DFT results

## ZnAl2SiAs4 (space group I-42m)
r²SCAN results
mass per unit volume: 4.18 g/cm^3
energy above the convex hull of competing phases: 6 meV atom⁻¹
E_coh: 3.55 eV/atom

## K6MgAu8 (space group Immm)
r2SCAN+rVV10 results
mass per unit volume: 7.58 g/cm^3
energy above the convex hull of competing phases: 25 meV atom⁻¹
E_coh: 2.82 eV/atom
DOS at the Fermi level: 0.24 per eV per atom

## Sb2AsSe (space group Cm, no. 8)
r2SCAN+rVV10 results
mass per unit volume: 6.33 g/cm^3
energy above the convex hull of competing phases: 118 meV atom⁻¹
E_coh: 2.85 eV/atom
DOS at the Fermi level: 0.31 per eV per atom

## molybdenum trioxide (MoO3) (space group Cc, no. 9)
r2SCAN+U results
mass per unit volume: 4.43 g/cm^3
energy above the convex hull of competing phases: 14 meV atom⁻¹
experiment: MoO3 (orthorhombic, Pnma): density 4.69 g/cm³